MACE-MPA-0 (machine-learned potential) predicts that substitutional S on the Br site (site 1 of 2) in Na₂AgSbBr₆ [No. 146] (1 of 24 replaced) has a substitutional energy of 1.27 eV.
r²SCAN predicts that the (0001) surface of Sr3RhN3 [P63/m] (10.5 Å film) has a theoretical band gap of 0.00 eV.
HISS gives NiSbO4 [I41md] a largest local magnetic moment (spin contribution) of 1.214 Bohr magnetons.
r2SCAN+rVV10 predicts that the (10-11) surface of Ir4Ni [R-3m] (7.0 Å film) has a mean density of states in a window of roughly ±0.2 eV centred on E_F of 1.349 states/eV per atom.
r²SCAN predicts that a (100) slab of Sr₂Au₂Sb [No. 71] (11.4 Å thick) has a workfunction of 3.10 eV.
When bulk SnO2 (rutile, P42/mnm) is measured, the band gap is 3.7 eV. vdW-DF-cx predicts that a (101) slab of rutile SnO₂ (13.3 Å thick) has a theoretical lowest direct bandgap of 0.785 eV.
PBEsol predicts that a (010) surface slab of MoCr (film thickness ~11 Å, {110}-oriented with respect to the parent cubic axes, V in place of the outermost Cr) has a mean density of states in a window of roughly ±0.2 eV centred on E_F of 0.875 states/eV per atom.
r2SCAN-L predicts that a neutral Hf vacancy defect (site 2 of 3) in Hf₃NbCN₂ [No. 44] (simulation box of 35 atoms) has a mean density of states in a window of roughly ±0.4 eV centred on E_F of 0.434 states/eV per atom.